Measurements on IrSi (Pnma) find a density of 13.067 g/cm³ (MnP type, X-ray density). With r2SCAN, we obtain for MnP-type IrSi in Pnma a density of 12.95 g/cc, a cohesive energy E_c of 6.63 eV/atom and a density of states at the Fermi level of 0.349 per eV per atom.

Calculations on monoclinic ordered CuGaTe₀.₅Se₁.₅(110) surface in C2, No. 5 with r²SCAN+rVV10 yield a surface energy of 0.6 J m⁻².

When TlInTe2 (I4/mcm) is measured, the band gap is 0.86 eV (indirect). With HSE06, we obtain for TlSe-type thallium indium telluride a calculated bandgap energy of 0.9 eV.

With r2SCAN, we obtain for ZrAs in Fm-3m a rigidity modulus of 68 GPa and an E of 173 GPa.

Calculations on hexagonal BaAu₄Zn₆(101̄0) surface in P6̄m2, No. 187 with r2SCAN yield a surface energy of 0.8 J m⁻².

With QSGW with the vertex, we obtain for Zn2Ge2AsP3 in C2 a quasiparticle band gap from QSGW including vertex corrections of 1.99 eV and a minimum direct band gap from QSGW with vertex corrections of 2.05 eV.

With r²SCANh, we obtain for orthorhombic Sr₂₄Sb₈(BTeO₂)(BO₃)₇ in Amm2, No. 38 a bandgap calculated with spin–orbit coupling (SOC) of 2.73 eV, a density of 4.33 g/cc and an energy above the convex hull of competing phases of 73 meV per atom.

Calculations on Os16Ga48O in Fmmm (no spin) with r2SCAN yield a density of 9.32 g/cc, a cohesive energy E_c of 4.44 eV/atom and a density of states at the Fermi level of 0.248 per eV per atom.

Calculations on orthorhombic CeRuGa₂(111) surface in Cmcm, No. 63 (sites: 2) with RPA, on RPBE's structures yield a ΔE_ads of CO at the RPA level of -1.22 eV.

With r2SCAN, we obtain for tetragonal ordered ZnTe₀.₅S₀.₅(102) surface in I4̄2d, No. 122 a surface energy of 0.4 J m⁻².

With r2SCAN, we obtain for orthorhombic La₂Ni₂Cd in Cmmm, No. 65 a magnetic moment of 0.0 μB per atom.

Calculations on monoclinic LiGe₃AsTe₅ in Cm, No. 8 with optB86b-vdW yield a density of 5.90 g/cc and an energy above the convex hull of competing phases of 15 meV per atom.

Calculations on Cs2Li2ZrS4 in C222 with r²SCAN+rVV10 yield an average volume per atom of 28 Å^3/atom.

Calculations on the (102) surface of MgAu2In2 in Pmmn with r2SCAN yield a surface energy of 0.8 J m⁻².

Calculations on ZrCl in R-3m with r²SCAN+rVV10 yield a particle elongation (Gibbs–Wulff construction) of 1, a flatness of the Wulff polyhedron of 7.57, a Wulff area fraction of the main facet family of 79 %, an average surface energy γ_avg of the Wulff particle of 0.34 J m⁻², a formation energy of a 5-nanometer particle of -1.473 eV/atom and a particle sphericity from the Wulff construction of 0.51.

Calculations on tetragonal BaLaMgRuO₆(110) surface in I4̄, No. 82 with r2SCAN (remark: may be polar) yield a surface energy of 1.3 J m⁻².

Calculations on orthorhombic KCu₂S₃ in Cmcm, No. 63 with HSEsol yield a magnetic moment of 0.0 μB per atom.

Calculations on monoclinic ZnGeAsP in Cc, No. 9 with the study of doping limits (r²SCAN+rVV10, against HSE06's band edges) yield a p-type Fermi-level pinning energy above the valence-band maximum of -0.28 eV, an E_CBM − E_pin for n-type doping of 0.46 eV and a minimum of the electron and hole doping limits of -0.28 eV.

With r2SCAN, we obtain for monoclinic Mg₂Te₃O₈ in C2/c, No. 15 a density of 4.92 g/cc, an energy above the convex hull of competing phases of -28 meV per atom and a cohesive energy E_c of 4.28 eV/atom.

Calculations on monoclinic Ta₂Te₃(201̄) surface in C2/m, No. 12 with r²SCAN+D4 yield a surface energy of 0.1 J m⁻².

With r2SCAN, we obtain for orthorhombic CsGdMgTe₃ in Cmcm, No. 63 a density of 4.96 g/cc, an energy above the convex hull of competing phases of -12 meV per atom and a cohesive energy E_c of 3.67 eV/atom.

With r²SCAN+rVV10, we obtain for LiPt2Te3 in P-3m1 a rigidity modulus of 18 GPa and an E of 47 GPa.

With derived from a search for surface states (r²SCAN+rVV10), we obtain for cubic ordered AlSb₀.₂₅As₀.₇₅ in P4̄3m, No. 215 a surface-to-bulk band gap ratio (semilocal DFT) of 99 %.

With r²SCAN+rVV10, we obtain for monoclinic Cu₂GaSe₃ in Cc, No. 9 a density of 5.72 g/cc, an energy above the convex hull of competing phases of -5 meV per atom, a cohesive energy E_c of 3.68 eV/atom and a density of states at the Fermi level of 0.46 per eV per atom.